{"formula": "Ba3CaMo2O9", "sg": "C2", "xc": "r2SCAN+U", "Ba 5p orbital occupancy per atom": 5.9, "occupied Ba 5p band centre relative to the VBM [eV]": -12.34, "Mo 4d orbital occupancy per atom": 3.5, "occupied Mo 4d band centre relative to the VBM [eV]": -4.90, "O 2p orbital occupancy per atom": 5.0, "occupied O 2p band centre relative to the VBM [eV]": -3.56}
{"formula": "BaAu3Al4", "sg": "P4/mmm", "xc": "r2SCAN", "Ba 5p orbital occupancy per atom": 6.0, "centre of gravity of the occupied Ba 5p states with respect to the Fermi energy [eV]": -13.34, "Au 5d orbital occupancy per atom": 9.6, "centre of gravity of the occupied Au 5d states with respect to the Fermi energy [eV]": -5.55, "Al 3p orbital occupancy per atom": 2.3, "centre of gravity of the occupied Al 3p states with respect to the Fermi energy [eV]": -3.62}
{"formula": "CaCd2TeO6", "sg": "P2_1/c", "xc": "r2SCAN", "O 2p orbital occupancy per atom": 5.2, "occupied O 2p band centre relative to the VBM [eV]": -2.02}
{"formula": "Ca4MgAg5", "sg": "P4/mmm", "xc": "r2SCAN", "Ag 4d orbital occupancy per atom": 9.9, "centre of gravity of the occupied Ag 4d states with respect to the Fermi energy [eV]": -5.09}
{"formula": "AcAu2In2", "sg": "I4/mmm", "xc": "r2SCAN", "In 5s orbital occupancy per atom": 1.1, "centre of gravity of the occupied In 5s states with respect to the Fermi energy [eV]": -5.69, "In 5p orbital occupancy per atom": 2.2, "centre of gravity of the occupied In 5p states with respect to the Fermi energy [eV]": -3.24}
{"formula": "HfTi2Ni2Pd2As4", "sg": "Pm", "xc": "r2SCAN", "Hf 5d orbital occupancy per atom": 3.1, "centre of gravity of the occupied Hf 5d states with respect to the Fermi energy [eV]": -3.32, "Ti 3d orbital occupancy per atom": 2.9, "centre of gravity of the occupied Ti 3d states with respect to the Fermi energy [eV]": -2.27, "Ni 3d orbital occupancy per atom": 8.9, "centre of gravity of the occupied Ni 3d states with respect to the Fermi energy [eV]": -2.04}
{"formula": "C13H13N3OS", "sg": "P2_1", "xc": "r2SCAN+rVV10", "C 2p orbital occupancy per atom": 2.7, "occupied C 2p band centre relative to the VBM [eV]": -5.28, "H 1s orbital occupancy per atom": 0.6, "occupied H 1s band centre relative to the VBM [eV]": -6.37, "O 2p orbital occupancy per atom": 4.6, "occupied O 2p band centre relative to the VBM [eV]": -5.39}
{"formula": "SrCuAs2", "sg": "I4/mmm", "xc": "r2SCAN", "Cu 3d orbital occupancy per atom": 9.7, "centre of gravity of the occupied Cu 3d states with respect to the Fermi energy [eV]": -2.90, "As 4s orbital occupancy per atom": 1.8, "centre of gravity of the occupied As 4s states with respect to the Fermi energy [eV]": -10.59, "As 4p orbital occupancy per atom": 4.1, "centre of gravity of the occupied As 4p states with respect to the Fermi energy [eV]": -2.62}
{"formula": "V4AuGa", "sg": "Cmmm", "xc": "r2SCAN", "Ga 4p orbital occupancy per atom": 2.7, "centre of gravity of the occupied Ga 4p states with respect to the Fermi energy [eV]": -3.01}
{"formula": "Sc3FeGa3Ge2", "sg": "P-62m", "xc": "r2SCAN", "Sc 3d orbital occupancy per atom": 1.9, "centre of gravity of the occupied Sc 3d states with respect to the Fermi energy [eV]": -2.13, "Fe 3d orbital occupancy per atom": 6.9, "centre of gravity of the occupied Fe 3d states with respect to the Fermi energy [eV]": -1.61, "Ga 4s orbital occupancy per atom": 1.1, "centre of gravity of the occupied Ga 4s states with respect to the Fermi energy [eV]": -6.96}
{"formula": "C8H12ClN3O", "sg": "P-1", "xc": "r2SCAN+rVV10", "N 2p orbital occupancy per atom": 4.0, "occupied N 2p band centre relative to the VBM [eV]": -5.93, "Cl 3p orbital occupancy per atom": 5.7, "occupied Cl 3p band centre relative to the VBM [eV]": -1.32}
{"formula": "TlCr2SnO8", "sg": "C2/m", "xc": "r2SCAN+U", "Tl 6s orbital occupancy per atom": 1.9, "centre of gravity of the occupied Tl 6s states with respect to the Fermi energy [eV]": -4.00, "Tl 6p orbital occupancy per atom": 0.4, "centre of gravity of the occupied Tl 6p states with respect to the Fermi energy [eV]": -4.86, "Cr 3d orbital occupancy per atom": 3.9, "centre of gravity of the occupied Cr 3d states with respect to the Fermi energy [eV]": -5.65}
{"formula": "Li2MnHf2Se6", "sg": "C2/m", "xc": "r2SCAN", "Mn 3d orbital occupancy per atom": 5.3, "occupied Mn 3d band centre relative to the VBM [eV]": -2.88, "Hf 5d orbital occupancy per atom": 2.6, "Se 4p orbital occupancy per atom": 4.8, "occupied Se 4p band centre relative to the VBM [eV]": -2.71}
{"formula": "Fe4Pd7Pt", "sg": "P-1", "xc": "r2SCAN", "Fe 3d orbital occupancy per atom": 6.4, "centre of gravity of the occupied Fe 3d states with respect to the Fermi energy [eV]": -3.59, "Pd 4d orbital occupancy per atom": 9.3, "centre of gravity of the occupied Pd 4d states with respect to the Fermi energy [eV]": -3.23, "Pt 5d orbital occupancy per atom": 9.1, "centre of gravity of the occupied Pt 5d states with respect to the Fermi energy [eV]": -3.25}
{"formula": "Nb8Ni2PdSb4", "sg": "I-42m", "xc": "r2SCAN", "Sb 5s orbital occupancy per atom": 1.4, "centre of gravity of the occupied Sb 5s states with respect to the Fermi energy [eV]": -10.47, "Sb 5p orbital occupancy per atom": 3.4, "centre of gravity of the occupied Sb 5p states with respect to the Fermi energy [eV]": -3.88}
{"formula": "BaGa3", "sg": "P6_3/mmc", "xc": "r2SCAN", "Ba 5p orbital occupancy per atom": 5.9, "centre of gravity of the occupied Ba 5p states with respect to the Fermi energy [eV]": -13.54, "Ga 4s orbital occupancy per atom": 1.3, "centre of gravity of the occupied Ga 4s states with respect to the Fermi energy [eV]": -5.36, "Ga 4p orbital occupancy per atom": 2.2, "centre of gravity of the occupied Ga 4p states with respect to the Fermi energy [eV]": -2.88}